Calculated properties

Q: What does PBEsol give for Nb4InSiC2 (space group P-6m2)?
A: The mean density of states in a window of roughly ±0.4 eV centred on E$_F$ is 0.441 states/eV per atom.

Task: estimate the r2SCAN+D3(BJ) result for neutral antisite gallium on the silver sublattice (Ga$_{Ag}$) in AgInGa$_2$ (space group P4/mmm, no. 123) (32-atom simulation cell).
Answer: mean density of states in a window of roughly ±0.4 eV centred on E$_F$ 0.342 states/eV per atom